Computed values

Calculations on Ca1 Cs1 P1 (P4/nmm, No. 129) with BEEF-vdW yield a lowest optical phonon at the zone centre (negative if imaginary) of 49.58 cm⁻¹.

Calculations on C2 V2 Zr1 (R-3m, No. 166) (using the TaV2C2 cell parameters) with PBEsol (remark: without LO-TO splitting) yield a top optical phonon of 657 cm⁻¹.

Calculations on Be2 Ga1 Li1 Se4 (I-42m, No. 121) with MACE-MPA-0+D3(BJ) (machine-learned potential) yield a shear modulus (Hill average) of 31.03 GPa, a Young's modulus (Hill average) of 80.12 GPa, an elastic constant C11 of 85.46 GPa, an elastic constant C12 of 48.33 GPa, an elastic constant C13 of 51.81 GPa and an elastic constant C33 of 103.7 GPa.

Calculations on Ag1 Ga1 Se1 Te1 (Cc, No. 9) (P = 1.5 GPa) with MACE-MPA-0 (machine-learned potential) yield a lowest optical phonon at the zone centre (negative if imaginary) of 26.42 cm⁻¹.